La2InAl (space group Imm2, #44)
functional: r2SCAN meta-GGA
field gradient Vzz (In): -7.98 ×10²¹ V/m²
field gradient's asymmetry (In): 0.19
quadrupole coupling size (In): 149 MHz
highest NQR line (In): 24.7 MHz
field gradient Vzz (Al): -1.55 ×10²¹ V/m²
field gradient's asymmetry (Al): 0.11

Mg2Hf3Pt3 (space group P63/mcm, #193)
functional: r2SCAN meta-GGA
interband ε2 (3 eV): 9.1
interband ε2 (5 eV): 10

La2Pt5Ga4 (space group Fmmm)
functional: r2SCAN meta-GGA
interband ε2 (3 eV): 9.4
interband ε2 (5 eV): 8.8

Mn5Ru6Si (space group Immm, #71)
functional: r2SCAN meta-GGA
states at the Fermi level: 0.58 per eV per atom

Sr2CuIrO6 (space group I4/m, #87)
functional: r2SCAN shifted to the HSE06 gap
refractive index at 589 nm (across c): 5.02
refractive index at 589 nm (along c): 3.25

TiPd4Zn2In (space group P4/mmm, #123)
functional: r2SCAN meta-GGA
unscreened plasma energy of free electrons: 4.91 eV
least unscreened plasma energy over polarisations: 3.76 eV
lowest plasmon: 12.16 eV
sunlight absorbed by an opaque piece: 42 %
daylight through a 10 nm film: 21 %
width of hyperbolic range: 0.00 eV

Sc2Pd8As (space group P4/mmm, #123)
functional: r2SCAN meta-GGA
mean Bader charge (Sc): 1.67 e
mean Bader charge (Pd): -0.44 e
mean Bader charge (As): 0.17 e

La3Pd2Si3 (space group Cmcm, #63)
functional: r2SCAN meta-GGA
plasma frequency: 2.04 eV
rms Fermi velocity: 2.78 ×10⁵ m/s
resistivity times mean free path: 35.7 ×10⁻¹⁶ Ω m²
lowest plasma frequency: 1.40 eV
highest plasma frequency: 2.59 eV
resistivity times mean free path along best axis: 24.3 ×10⁻¹⁶ Ω m²

SrCaTiO4 (space group I4mm, #107)
functional: r2SCAN shifted to the HSE06 gap
onset of direct absorption at 1 per μm: 4.48 eV
calculated onset above band gap: 1.01 eV
onset of direct absorption at 10 per μm: 4.60 eV
direct absorption at 589 nm: 0.00 per μm
efficiency of an ideal solar cell 0.5 μm thick by direct absorption: 0.1 %

Li3Pa2USe6 (space group C2/m, #12)
functional: r2SCAN meta-GGA
electrons per atom (filled shells, Se 4p): 4.6
band centre from the Fermi level (filled shells, Se 4p): -3.75 eV

LaMg2Pd2Sn2 (space group R-3m, #166)
functional: r2SCAN meta-GGA
electrons per atom (filled shells, Sn 5s): 1.5
band centre from the Fermi level (filled shells, Sn 5s): -7.56 eV
electrons per atom (filled shells, Sn 5p): 3.3
band centre from the Fermi level (filled shells, Sn 5p): -2.41 eV

Ba3Mn2PtO9 (space group R-3m)
functional: r2SCAN+U
electrons per atom (filled shells, O 2p): 5.1
band centre from the valence band top (filled shells, O 2p): -2.67 eV

MgPd3H (space group Pm-3m, #221)
functional: r2SCAN meta-GGA
colour CIELAB (L*): 79
colour CIELAB (a*): 0.00
colour CIELAB (b*): 1
colour CIELAB (C*): 1

Tl3Bi3VS8 (space group R-3m, #166)
functional: HSE06 hybrid DFT
calculated band gap: 0.0 eV

C8H9NO4S (space group P-1, #2)
functional: HSE06 hybrid DFT
calculated least direct gap: 3.91 eV
calculated band gap with spin-orbit coupling: 3.77 eV

RhPt6Cu2 (space group P42/mnm, #136)
functional: r2SCAN meta-GGA
volume: 14 Å³/atom